Computed values

Crystal  System  Functional  Remark  Result
a free-standing (101) film of 5 cation layers cut from tetragonal (P42/nmc) HfO2  indexed on a 3.6 × 3.6 × 5.2 Å cell, with 5 H2O taken up on each face per 45 Å² cell  r2SCAN+rVV10  not checked against measurements; it may have no barrier to the lower form; only metastable  CN_eff (cation layer 1 from the surface, two-face average) 6.6; CN_eff (cation layer 2 from the surface, two-face average) 6.5; CN_eff (cation layer 3 from the surface, two-face average) 6.6
Pca2_1 Hf0.5Zr0.5O2 (001) slab in vacuum (6 cation layers)  alternating hafnium and zirconium planes, polar direction c, 1 by 2 cell of area 53 Å² in which the positive face gains 2 OH⁻ and the negative face gains 2 H⁺  r2SCAN+rVV10  not checked against measurements  eff. coordination no., cation layer 1 from the positive-polarization side 5.5; eff. coordination no., cation layer 2 from the positive-polarization side 6.8; eff. coordination no., cation layer 3 from the positive-polarization side 6.7; eff. coordination no., cation layer 4 from the positive-polarization side 6.7; eff. coordination no., cation layer 5 from the positive-polarization side 6.6; eff. coordination no., cation layer 6 from the positive-polarization side 5.4